Simulation summary

We ran PBEsol on MgTe (P63mc) and found that its lowest zone-center optical phonon frequency (negative if imaginary) is 28.44 1/cm.

We ran r2SCAN+rVV10 on Sn₂ZrSiO₆ (Amm2, no. 38) (remark: doubtful: it includes the strain energy of another functional's geometry) and found that its formation enthalpy is -2.50 eV per atom.

When Ba₂MnCrO₆ (P4/mmm, no. 123) is calculated with LDA+U (remark: not the ground state), the total magnetic moment per atom is 0.50 μB/atom.

When Mn₃Bi₄O₆F₆ (I4̄3m, no. 217) is calculated with PBE+U, the maximum local spin moment is 4.640 Bohr magnetons.

We ran revPBE on α-Ti (+1.5% uniaxial strain along [1-100]) and found that its density of states N(E) averaged over approximately EF ± 0.2 eV is 1.120 states/eV per atom, its total energy per atom referenced to zero strain is 1.456 meV atom⁻¹ and its stress along the uniaxial loading direction (positive for tension) is 1.694 GPa.

When ZrTi₃Si₃Ge (Pm, no. 6) (+1.6% biaxial strain in the (001) plane, other dimensions held) is calculated with PET-OMat-S (machine-learned potential), the total energy per atom referenced to zero strain is 8.124 meV atom⁻¹ and the mean in-plane stress σ∥ (positive = tensile) is 4.901 GPa.

We ran PET-OMat-S (machine-learned potential) on Pt₃Cd₃In₂ (Pmm2, no. 25) and found that its mean atomic volume is 19.0 Å^3/atom.

We ran PBE on Ce₃HfO₈ (P4/mmm, no. 123) and found that its mean atomic volume is 12.9 Å^3/atom.

We ran PBE+D3(BJ) on WMoS₂Se₂ (P6̄m2, no. 187) and found that its lattice parameter a is 3.213 angstrom, its lattice parameter c is 12.40 angstrom, its D_calc is 7.520 g cm⁻³, its mean nearest-neighbour (NN) spacing is 2.469 angstrom, its minimum first-shell coordination distance d_min of Mo is 2.414 angstrom and its longest Mo bond length in the first coordination shell is 2.414 angstrom.

When Y₄As₂Te₃ (P4̄3m, no. 215) is calculated with SCAN (remark: doubtful: it includes the strain energy of another functional's geometry), the formation enthalpy is -0.99 eV per atom.

When gamma-InSe (+3% uniaxial strain along [0001]) is calculated with r2SCAN+D3(BJ)-ATM, the lowest zone-center optical phonon frequency (negative if imaginary) is 39.76 1/cm.

We ran PBE on PtSnSe (P2₁3, no. 198) and found that its lattice parameter a is 6.366 angstrom, its D_calc is 10.11 g cm⁻³ and its mean nearest-neighbour (NN) spacing is 2.636 angstrom.

We ran PET-OMAD-S (machine-learned potential) on TaNb₄C₅ (C2/m, no. 12) (+3% uniaxial strain along [010]) and found that its total energy per atom referenced to zero strain is 9.240 meV atom⁻¹ and its stress along the uniaxial loading direction (positive for tension) is 9.290 GPa.

We ran PBEsol on Ti₂CN (P4/mmm, no. 123) (+3% biaxial strain in the (001) plane) and found that its mean atomic volume is 10.0 Å^3/atom.

When CuSbTe₂ (R3̄m, no. 166) is calculated with PBEsol, the density of states N(E) averaged over approximately EF ± 0.2 eV is 0.339 states/eV per atom.

When TiS₂ (P3̄m1, no. 164) (+3% biaxial strain in the (0001) plane) is calculated with LDA, the lowest zone-center optical phonon frequency (negative if imaginary) is 148.3 1/cm.